Calculated properties

We ran harmonic transition-state theory on r²SCAN+rVV10//rev-vdW-DF2 on Hf(HCl)(NH<sub>2</sub>)Cl<sub>2</sub>* dissociation into Hf(NH<sub>2</sub>)Cl<sub>2</sub>* and HCl* on the Hf/N-terminated HfN(100) surface (remark: the same calculation in rev-vdW-DF2 missed its lab check on barriers; freeing the products takes more than this barrier; a reactant or product has no intact minimum; further bonds break past the saddle) and found that its log10 of the forward rate constant in s⁻¹ (200 °C) is 9.0, its log10 of the forward rate constant in s⁻¹ (300 °C) is 9.6 and its log10 of the forward rate constant in s⁻¹ (400 °C) is 10.0.

When an Al atom (bonded to 3 O at 1.68 to 1.79 Å and 1 H at 1.69 Å; bonded to the added H; 1.2 Å into the amorphous Al2O3 from the interface) at an O vacancy with added H (charge +1; 1.1 Å into the amorphous Al2O3 from the interface) in a stack of amorphous Al<sub>2</sub>O<sub>3</sub> film on amorphous SiO<sub>2</sub> is calculated with PBEsol ΔSCF on HSE06 geometries (remark: atoms' shifts narrowly missed their lab check; one small model of the interface; the frozen core made Al's shifts 12% off in test molecules), the core-level Al 2p binding-energy shift (relative to the same atom without the defect) is 0.56 eV, the initial-state part of the Al 2p shift (relative to the same atom without the defect) is 0.75 eV and the final-state (screening) part of the Al 2p shift (relative to the same atom without the defect) is -0.19 eV.

When the second intermediate species formed as H3PO4 splits the aluminum–arsenic bond of AlCl2(H2O)-AsH2 (a cluster mimicking AlAs) in aqueous solution (3 further explicit waters, etchant at 1 mol/L, a path on which the metal first binds the new group; at this point: with the bond whole and a new group other than water on the metal) is calculated with B3LYP-D4/C-PCM, the Al-As distance (bond to the leaving group) is 2.727 Å.

When a Mn atom occupying a Si lattice site (Mn<sub>Si</sub>) in beta-SiC (3C polytype, charge -2, spin 5/2, about Td symmetry, nucleus: C with 4 Si at 1.88 to 1.90 Å, 3.61 Å from the atom with the most spin, mean of 12 alike) is calculated with r²SCAN on HSE06 geometries, the net spin on the atom (in its Voronoi cell) is 0.005 electrons.

We ran HSE06//r²SCAN+rVV10 on the reaction O(surface) + F2(g) → 2 F(surface) + 1/2 O2(g) on fluorinated monoclinic HfO2(001), with 7.6 bridging F per nm², after replacing 3.8 O per nm² by 2 F each (1.05 nm² cell) (remark: not checked against measurements; the starting surface has a lower form) and found that its mean reaction energy (from zero up to this coverage) is -4.78 eV.

We ran rev-vdW-DF2 on Rh(CH<sub>2</sub>CHCH<sub>2</sub>)(CO)<sub>2</sub>* dissociation to Rh(CH<sub>2</sub>CHCH)(CO)<sub>2</sub>* + H* on NH/Rh(211) with 7.5 NH species/nm² (cell cross-section 1.07 nm^2) (remark: this method missed its lab check on clean surfaces' barriers; the layer rearranges into a higher form than its reference, and a lower one may exist; it binds differently on the clean surface) and found that its energy of the transition state less that on the clean surface, both relative to the gas is 2.80 eV.

We ran r2SCAN meta-GGA on the N-Al pair (N<sub>O</sub>–Al<sub>Sc</sub>) in cubic Sc<sub>2</sub>O<sub>3</sub> (charge 0, C1 symmetry, atom: the defect's N, with 1 Al, 3 Sc and 2 O as neighbours) and found that its single-atom (Einstein) wavenumber (stiffest axis, with all other atoms held) is 568 cm-1, its single-atom (Einstein) wavenumber (middle axis, with all other atoms held) is 430 cm-1 and its single-atom (Einstein) wavenumber (softest axis, with all other atoms held) is 409 cm-1.

We ran r2SCAN meta-GGA on the 11 non-hydroxyl O atoms (those within 4 Å of the defect) at interstitial H (charge +1; as a hydroxyl; nearest metals In at 2.6 Å, Ga at 2.7 Å, In at 2.7 Å, In at 3.3 Å and In at 3.4 Å) in amorphous In-Ga-Zn oxide (In:Ga:Zn = 10:1:1) (remark: not checked against measurements; a learned potential made the glass; includes a lasting rearrangement of the glass; without the cell's charged background, about 0.2 eV higher per unit of positive charge) and found that its mean initial-state O 1s binding-energy shift (relative to the same atoms without the defect) is 0.06 eV.

When an ordered monolayer of the phosphonic acid C6H6F9O3P (R-PO(OH)2 → RPO3H* + ½ H2, R = 1H,1H,2H,2H-perfluorohexyl) on unmodified aluminum (111) (molecular coverage 2.9 nm⁻², 1 per periodic cell) is calculated with optB88-vdW on rev-vdW-DF2 geometries (remark: not checked against measurements; a thicker slab binds a little more weakly), the reaction energy per molecule (from the uncoated surface and the gas, negative if favourable) is -3.25 eV.

When nitrogen vacancy (V_N) in the vicinity of the Si<sub>3</sub>N<sub>4</sub>/GaN(1-100) interface (layer: amorphous Si<sub>3</sub>N<sub>4</sub>, distance from interface 2: 2.5 Å, bonded atoms: 3 Si) is calculated with HSE06 hybrid DFT (remark: one site in one model; one charge is only metastable; this method missed its lab check; includes rebonding), the vertical level above valence band of GaN (charge -1 to 0) is 2.22 eV, the relaxation energy after the vertical transition (charge -1 to 0) is 1.55 eV and the mass-weighted displacement ΔQ between the charge states (0/-1) is 6.5 amu^½ Å.

When RuO<sub>4</sub>* → RuO<sub>3</sub>* + O* on Ru/Si-terminated RuSi(110) (CsCl-type) with 6.2 Cl per nm² already adsorbed (cell cross-section 0.97 nm^2) is calculated with r²SCAN+rVV10//rev-vdW-DF2 (remark: the same calculation in rev-vdW-DF2 missed its lab check on clean surfaces' barriers; the surface itself rearranges; the layer rearranges into a higher form than its reference, and a lower one may exist; the saddle has no imaginary mode on a rigid slab; the search may have missed a lower arrangement of the layer), the activation barrier from the adsorbed reactant is 0.25 eV.

We ran r²SCAN+rVV10 on the reaction Cu(CH3)* → Cu vacancy + Cu(CH3)(g) at a top Cu atom (originally bonded to 3 I) on CuI(110) (1.52 nm² cell) (remark: not checked against measurements; includes a rearrangement of the surface; the vacancy's form may be peculiar to r2SCAN+rVV10) and found that its desorption energy of the etch product is 2.97 eV.

We ran r2SCAN meta-GGA on the 11 O atoms (those within 4 Å of the defect) at an O vacancy (charge +2; the missing O was bonded to 4 In; nearest metals In at 2.3 Å, In at 2.5 Å, In at 2.7 Å, In at 2.8 Å and Zn at 3.1 Å) in amorphous In-Zn oxide (In:Zn = 1:1) (remark: not checked against measurements; a learned potential made the glass; includes a lasting rearrangement of the glass; without the cell's charged background, about 0.2 eV higher per unit of positive charge) and found that its mean initial-state O 1s binding-energy shift (relative to the same atoms without the defect) is 0.20 eV.

When Al(C2H5)Cp adsorbed on Al-terminated D023-ZrAl3(110) is calculated with rev-vdW-DF2 (remark: some starts fell apart, so it may be short-lived), the shortest bond from adsorbate Al to surface Al is 2.80 Å, the shortest bond from adsorbate Al to surface Zr is 2.87 Å, the shortest bond from adsorbate C to surface Al is 2.29 Å, the longest Al-C bond length within the adsorbate is 2.26 Å and the longest C-C bond length within the adsorbate is 1.54 Å.

We ran r²SCAN molecular dynamics on one impact of a neutral 50 eV Ar atom on Si0.5Ge0.5(100)-(2×1), with one Cl on each dimer atom (incident along the normal, aimed at a point 0.1 Å from the highest Si atom, on a line that passes 0.64 Å from Cl 1.9 Å above the top and 0.10 Å from Si at the top, slab at 0 K, depths below the host's highest atom, negative above it) (remark: one trajectory, not a mean) and found that its gain in potential energy (at 599.2 fs) is 18.73 eV.

When a free-standing (101) film of 8 cation layers cut from polar orthorhombic (Pca21) ZrO2 (polar axis c, with 3 NH3 taken up on each face per 37 Å² cell) is calculated with PBEsol on r²SCAN+rVV10 geometries (remark: not checked against measurements; it may have no barrier to the lower form; sensitive to the arrangement of H; only metastable), the vacuum level at the polarization's positive face minus that at its negative face is -1.06 eV.

We ran GGA-PBEsol on diffusion of the pair of substitutional Ti and a vacancy on Al sites along the Σ5 (310)[001] symmetric tilt grain boundary in CsCl-type IrAl (remark: not checked against measurements) and found that its migration barrier (along [001]) is 2.19 eV, its migration barrier (along [1-30]) is 4.50 eV, its migration barrier in the easiest direction minus the bulk's is -1.40 eV and its migration barrier in the easiest direction minus the bulk's, plus the segregation energy is -1.76 eV.

We ran r2SCAN meta-GGA on Si on Ga's site next to Zn on Ga's site in InGaZnO4 (P2/m) (with its cations ordered, net spin 1 μB at charge +1 and 0 μB at charge 0) (remark: one charge would lose its carrier to a band) and found that its mass-weighted displacement ΔQ between the charge states (+1/0) is 0.88 amu^½ Å and its largest displacement of an atom between the charge states (+1/0) is 0.06 Å.

We ran ωB97M-V/SMD//B3LYP-D4 on the fourth TS on the aqueous pathway for HF<sub>2</sub>⁻-induced Si–N bond cleavage in the SiF<sub>3</sub>–N(CH<sub>3</sub>)SiH<sub>3</sub> cluster representing SiCN (3 further explicit waters, etchant at 1 mol/L, associative path; at this point: Si-N breaks and H transfer) and found that its Si-N Wiberg bond order (bond to the leaving group) is 0.04, its intrinsic atomic orbital charge on the central Si is 2.04 e and its intrinsic atomic orbital charge on the leaving N is -0.85 e.

We ran HSE06 ΔSCF on r²SCAN geometries on a Zn atom (with a share of the trapped electrons; neighbours O at 2.04, 2.05 and 2.07 Å; nearest metal Ga at 2.42 Å; 5.19 Å from the defect) at interstitial H (charge -1; as a hydroxyl; nearest metals Ga at 2.4 Å, Ga at 2.6 Å, Ga at 2.8 Å, Ga at 2.9 Å and Ga at 3.1 Å) in amorphous Ga-Zn mixed oxide with a molar Ga-to-Zn ratio of 2:1 (remark: not checked against measurements; a learned potential made the glass; metals trap two of the electrons; without the cell's charged background, about 0.2 eV higher per unit of positive charge) and found that its core-level Zn 2p binding-energy shift (relative to its element's mean in the defect-free film) is -0.32 eV.

When the band of the symmetric Mo-N stretch of NH2 bonded to two Mo (one mode per cell) at the reacting site after the step NH3 → NH2* + H* (NH3 dissociates at a bond to H) on bare Mo(110) (1.1 nm² cell) is calculated with rev-vdW-DF2 (remark: not checked against measurements; the product may have lower forms), the infrared intensity (per cell, field normal to the surface) is 0.8 km/mol.

When an O atom (bonded to 2 In and 1 Ga at 1.83 to 2.20 Å) in a-InGaZnO (In:Ga:Zn = 3:2:1) (sample 3, generated by quenching, no defect introduced) is calculated with LAK on r²SCAN geometries (remark: such values missed their lab check; a learned potential made the glass), the quadrupole coupling C_Q of ¹⁷O is 3.50 MHz.

When the aqueous oxidation of the Ge-H bond of Ge(GeH3)3-H (a cluster model of germanium) by peracetic acid with HF (extra explicit H2O: 3, etchant: 1 M and preassociated, oxidation: single-step) is calculated with ωB97M-V/SMD//B3LYP-D4 (remark: this method missed its lab check), the Gibbs energy of the reactant complex relative to the separated reactants (25 °C) is 17.8 kJ/mol and the Gibbs energy of the product complex relative to the separated reactants (25 °C) is -338.9 kJ/mol.

When P on the Ga site (P<sub>Ga</sub>) in GaP (charge +1, Td symmetry, atom: the defect's P, with 4 P as neighbours) is calculated with r2SCAN meta-GGA (remark: the cell may be too small), the single-atom (Einstein) wavenumber (stiffest axis, with all other atoms held) is 287 cm-1, the single-atom (Einstein) wavenumber (middle axis, with all other atoms held) is 285 cm-1 and the single-atom (Einstein) wavenumber (softest axis, with all other atoms held) is 283 cm-1.

When gaseous Sc(NMe2)3 (name: tris(dimethylamido)scandium) is calculated with binary-encounter-Bethe (BEB) theory on Hartree-Fock orbitals with an ωB97M-V threshold (remark: not checked against measurements), the total electron-impact ionization cross section at 50 eV is 25.6 Å², the total electron-impact ionization cross section at 70 eV is 27.2 Å², the total electron-impact ionization cross section at 100 eV is 26.6 Å², the total electron-impact ionization cross section at 200 eV is 21.2 Å², the total electron-impact ionization cross section at 500 eV is 12.5 Å² and the total electron-impact ionization cross section at 1000 eV is 7.58 Å².

We ran r²SCAN on r²SCAN+rVV10 geometries on the reaction La-O + H2 → La-H + H-O of one molecule with one La-O bond in vitreous LaAlO<sub>3</sub> (one representative scissile bond (2.64 Å), attacked La centre bound to 7 O, leaving-group O bound to 2 Al and 1 La at 92° and 113° to the scissile bond) (remark: barely checked against measurements; a learned potential made the glass; other bonds change too; probably about 0.2 eV too low, to judge by coupled cluster on molecules; the search is unsure in glasses with a metal; the attacked bond doesn't fully break) and found that its transition-state energy (relative to the free gas and the empty glass) is 2.01 eV and its activation barrier (from the molecule's lowest state beside the bond) is 1.76 eV.

We ran LAK on TaIr (Pmma) (remark: not checked against measurements; the lattice has imaginary phonons at 295 K in one or more functionals) and found that its Fermi surface area summed over both spins is 34.2 Å⁻², its mean Fermi velocity is 5.34 ×10⁵ m/s and its density of states at the Fermi level is 0.712 states/(eV atom).

We ran GGA-PBEsol on layered hexagonal (held flat) AlN with Be on 25% of the cation sites and Si on 25% of the cation sites (stress-free, one quasi-random Al24Be12Si12N48 cell) (remark: not checked against measurements) and found that its lattice constant a is 3.159 Å and its lattice constant c is 4.187 Å.

We ran LAK on r²SCAN geometries on Zn<sub>2</sub>SnO<sub>4</sub> (P<sub>4122</sub>), with 25% of Sn replaced by Ta (3.1 × 10^21 cm^-3) (periodically doped with neutral impurities, r2SCAN cell parameters from before doping, excluding SOC) (remark: not checked against measurements) and found that its shift on doping of the lowest level into which the valence band edge splits is -0.346 eV, its spectral weight of the lowest level into which the valence band edge splits is 20 %, its shift on doping of the second-lowest level into which the valence band edge splits is -0.120 eV, its spectral weight of the second-lowest level into which the valence band edge splits is 53 %, its shift on doping of the third-lowest level into which the valence band edge splits is 0.070 eV and its spectral weight of the third-lowest level into which the valence band edge splits is 22 %.

When the reaction Cd(OCH3)* + F* → Cd vacancy + CdF(OCH3)(g) at a top Cd atom (originally bonded to 7 F) on CdF<sub>2</sub>(111) surface (1.50 nm^2 surface supercell) is calculated with r²SCAN+rVV10 (remark: not checked against measurements; a state may be metastable), the desorption energy of the etch product is 4.88 eV.

When the Y-B pair (Y<sub>Hf</sub>–B<sub>Si</sub>) in hafnon (HfSiO<sub>4</sub>) (lowest-energy configuration for each charge state) is calculated with HSE06 hybrid DFT (remark: the pair may not be bound; the supercell may bias an open shell's anisotropy; not checked against measurements), the transition level above the valence band top at a hydrostatic volume change of -1.5% (-1/-2) is 1.625 eV, the transition level above the valence band top at -2% biaxial strain in the (001) plane (-1/-2) is 1.711 eV and the transition level above the valence band top at -1% strain under uniaxial stress along [100] in the most favourable orientation (-1/-2) is 1.641 eV.

When a C atom (in C4H12HfN2; bonded to 3 H and N; one of 4 alike) of the adsorbed product of the step N-H* + N-Hf(NMe2)3* → (N)2Hf(NMe2)2* + HNMe2 (earlier: Hf(NMe2)4 binds at N-H and loses NMe2 as HNMe2) on β-Si<sub>3</sub>N<sub>4</sub>(0001) (6.0 NH<sub>2</sub>/nm², 6.0 NH/nm²) (areal coverage of 0.67 per square nanometer) is calculated with HSE06 ΔSCF on r²SCAN+rVV10 geometries (remark: not checked against measurements; the product may have lower forms), the core-level C 1s binding-energy shift (relative to C bonded to 3 H and N in gaseous Hf(NMe2)4, a mean over 8 such atoms) is -1.17 eV.